Computed values

A self-trapped electron in TlVO(SO4)2 (space group P212121) was studied in r²SCAN, where its self-trapping energy equals 0.66 eV, its trap level below the conduction band edge equals 1.46 eV, its strain energy of the distorted lattice equals 0.80 eV and its hopping energy barrier E_hop equals 0.08 eV.
A self-trapped hole (STH) in Rb2PdF6 (space group #225) was studied in r²SCAN, where its self-trapping energy equals 0.88 eV, its energy level above the valence band maximum equals 1.88 eV and its strain energy of the distorted lattice equals 1.00 eV.
Within r²SCAN, a self-trapped hole (STH) in AgAlSeS (space group #9) (remark: no self-trapped carrier was found) is found to have a self-trapping energy of 0.00 eV.
Within r²SCAN, an excess electron self-trapped as a small polaron in hexagonal beta-copper thiocyanate is found to have a self-trapping energy of 0.42 eV, a trap level below the conduction band edge of 1.74 eV and a strain energy of the distorted lattice of 1.32 eV.
An excess electron self-trapped as a small polaron in cubic spinel zinc thioaluminate was studied in r²SCAN (remark: no self-trapped carrier was found), where its self-trapping energy equals 0.00 eV.
Within r²SCAN, an excess electron self-trapped as a small polaron in iron trigallide (space group #136) (remark: no self-trapped carrier was found) is found to have a self-trapping energy of 0.00 eV.
Within r²SCAN, a self-trapped hole (STH) in ordered Ge0.5Si0.5O2 (space group #152) is found to have a self-trapping energy of 0.80 eV, an energy level above the valence band maximum of 2.15 eV, a strain energy of the distorted lattice of 1.35 eV and a hopping energy barrier E_hop of 0.39 eV.
Within r²SCAN, an excess electron self-trapped as a small polaron in 2H-copper indium oxide (remark: no self-trapped carrier was found) is found to have a self-trapping energy of 0.00 eV.
A self-trapped hole (STH) in hexagonal lanthana (space group #164) was studied in r²SCAN, where its self-trapping energy equals 0.50 eV, its energy level above the valence band maximum equals 1.39 eV, its strain energy of the distorted lattice equals 0.89 eV and its hopping energy barrier E_hop equals 0.22 eV.
Within r²SCAN, an excess electron self-trapped as a small polaron in Mg2ZnS3 (space group #9) (remark: no self-trapped carrier was found) is found to have a self-trapping energy of 0.00 eV.
Within r²SCAN, an excess electron self-trapped as a small polaron in La3BO3N2 (space group #62) (remark: no self-trapped carrier was found) is found to have a self-trapping energy of 0.00 eV.
A self-trapped electron in cotunnite HfO2 (space group Pnma) was studied in r²SCAN (remark: no self-trapped carrier was found), where its self-trapping energy equals 0.00 eV.
Within r²SCAN, a self-trapped electron in Mg2SeS (space group P3m1) (remark: no self-trapped carrier was found) is found to have a self-trapping energy of 0.00 eV.
An excess electron self-trapped as a small polaron in ordered Sn0.5Ge0.5O2 (space group #109) was studied in r²SCAN (remark: no self-trapped carrier was found), where its self-trapping energy equals 0.00 eV.
An excess electron self-trapped as a small polaron in CaSc2S4 (space group #62) was studied in r²SCAN (remark: no self-trapped carrier was found), where its self-trapping energy equals 0.00 eV.
Within r²SCAN, a self-trapped hole in CaO2 (space group C2/c) is found to have a self-trapping energy of 1.00 eV, an energy level above the valence band maximum of 2.37 eV, a strain energy of the distorted lattice of 1.37 eV and a hopping energy barrier E_hop of 0.39 eV.
Within r2SCAN+rVV10, a self-trapped electron in Cd2SeS (space group P-4m2) (remark: no self-trapped carrier was found) is found to have a self-trapping energy of 0.00 eV.
Within r2SCAN+rVV10, a self-trapped hole (STH) in Ba2GeTe2Se2 (space group #11) (remark: no self-trapped carrier was found) is found to have a self-trapping energy of 0.00 eV.
An excess electron self-trapped as a small polaron in tetragonal barium tetrafluorostannate was studied in r2SCAN+rVV10, where its self-trapping energy equals 0.48 eV, its trap level below the conduction band edge equals 1.93 eV, its strain energy of the distorted lattice equals 1.45 eV and its hopping energy barrier E_hop equals 0.09 eV.
A self-trapped hole (STH) in K3(SeO4)F (space group #140) was studied in r²SCAN, where its self-trapping energy equals 1.02 eV, its energy level above the valence band maximum equals 2.61 eV and its strain energy of the distorted lattice equals 1.59 eV.
Within r2SCAN+rVV10, an excess electron self-trapped as a small polaron in W2MoSe6 (space group #187) (remark: no self-trapped carrier was found) is found to have a self-trapping energy of 0.00 eV.
Within r²SCAN, an excess electron self-trapped as a small polaron in Na2Ga2GeO6 (space group #12) (remark: no self-trapped carrier was found) is found to have a self-trapping energy of 0.00 eV.
A self-trapped hole (STH) in YAB (yttrium aluminum borate) (space group #155) was studied in r²SCAN, where its self-trapping energy equals 1.00 eV, its energy level above the valence band maximum equals 2.44 eV, its strain energy of the distorted lattice equals 1.44 eV and its hopping energy barrier E_hop equals 0.47 eV.
Within r2SCAN+rVV10, an excess electron self-trapped as a small polaron in paraguanajuatite (bismuth(III) selenide) (remark: no self-trapped carrier was found) is found to have a self-trapping energy of 0.00 eV.